bare Si0.5Ge0.5(100), with buckled dimers (p(2×2)), Si atom (bonded to H and 3 C) of intact adsorbed SiHMe3, coverage 0.82 per nm² | PBEsol ΔSCF on r2SCAN+rVV10 geometries (remark: its lab check passed, but had no case like this; one random arrangement of the alloy; less sure, as electrons probably drifted into a level that the hole pulls down) | Si 2p3/2 binding energy (referenced to the vacuum level of the adsorbate-free surface, calibrated to one measured line): 105.70 eV | Si 2p3/2 BE shift from the substrate signal: 1.40 eV
Si(100)(2×1) with 0.5 ML OH and 0.5 ML H paired on each dimer, with OH confined to one side of the row, surface Si atom (bonded to 3 Si, and to Si of the adsorbate; 1.5 Å below the adsorbate-free surface's top heavy atom) beside reacted SiH2 (turned into H3OSi (with OH from the slab, on Si)), adsorption density 0.85 nm⁻² | r2SCAN ΔSCF on r2SCAN+rVV10 geometries (remark: its lab check passed, but had no case like this; the surface is metastable, as it has a lower form; other products may be lower) | Si 2p3/2 binding energy (referenced to the vacuum level of the adsorbate-free surface, calibrated to one measured line): 103.56 eV | Si 2p3/2 BE shift from the substrate signal: -0.01 eV | Si 2p3/2 BE shift from the substrate line (initial-state part only): -0.15 eV | core-hole screening contribution to the Si 2p3/2 BE shift relative to the substrate signal: 0.14 eV
hydroxylated m-ZrO$_{2}$($\bar{1}$11) at a bridging OH coverage of 4.5 nm⁻², Si atom (in C4H13N2Si; bonded to H and 2 N, and to O of the surface) of the adsorbed product of the step O-H* + SiH(NMe2)3 → O-SiH(NMe2)2* + HNMe2, adsorption density 0.75 nm⁻² | r2SCAN ΔSCF on r2SCAN+rVV10 geometries (remark: its lab check passed, but had no case like this; the product may have lower forms) | Si 2p3/2 binding energy (referenced to the vacuum level of the adsorbate-free surface, calibrated to one measured line): 106.02 eV
bare C54-TiSi2(001), surface Si atom (bonded to Si and 4 Ti, and to Ti of the adsorbate; level with the adsorbate-free surface's top heavy atom) beside reacted Ti(NEtMe)4 (split into C9H24N3Ti (on Si and Ti) and C3H8N (on Ti)), coverage 0.64 per nm² | r2SCAN ΔSCF on r2SCAN+rVV10 geometries (remark: its lab check passed, but had no case like this; the thin slab distorts; the surface is metastable, as it has a lower form; other products may be lower) | binding energy of the Si 2p3/2 photoemission line (zero at the Fermi level, calibrated using one measured line): 98.64 eV | Si 2p3/2 BE shift from the substrate signal: -0.33 eV | Si 2p3/2 BE shift from the substrate line (initial-state part only): -0.19 eV | core-hole screening contribution to the Si 2p3/2 BE shift relative to the substrate signal: -0.14 eV